Computed values

CsAgC2 (P4_2/mmc), neutral O_i, supercell of 32 atoms by HSE06 => calculated maximum gap around the Fermi energy 3.273 eV, calculated energy gap between occupied and unoccupied states 3.273 eV
CaInO2Cl (C2/m), neutral V_O (next to 1 Ca and 3 In), supercell of 30 atoms by HSE12s => calculated maximum gap around the Fermi energy 2.695 eV, calculated energy gap between occupied and unoccupied states 2.695 eV
Ag2ZnGeTe4 (I-4), Si substituting for Ge, 1 in 4 by B1WC => calculated maximum gap around the Fermi energy 0.930 eV, calculated energy gap between occupied and unoccupied states 0.930 eV
InAl2As3 (Cc), Ti_Al (site 1 of 2), 1 in every 12 substituted by r2SCAN => calculated maximum gap around the Fermi energy 0.724 eV, calculated energy gap between occupied and unoccupied states 0.473 eV
RbKLi2Se2 (P4mm), Bi_Se (site 2 of 2), 1 in every 8 substituted by r2SCAN+rVV10 => calculated maximum gap around the Fermi energy 1.613 eV, calculated energy gap between occupied and unoccupied states 0.000 eV
LiInI4O12, Ge substituting for I (site 2 of 2) in a sheet, 1 in 8 by HSE06 => calculated maximum gap around the Fermi energy 2.263 eV, calculated energy gap between occupied and unoccupied states 2.071 eV, net μ_spin per cell 1 μ_B, maximum spin magnetic moment on a single atom 0.438 μ_B
Al16P10SiAs5 (P1), close pair by LDA => calculated maximum gap around the Fermi energy 0.800 eV, calculated energy gap between occupied and unoccupied states 0.686 eV
YCuS2 (P2_1/c) by HSE06 => calculated maximum gap around the Fermi energy 2.337 eV, calculated energy gap between occupied and unoccupied states 2.337 eV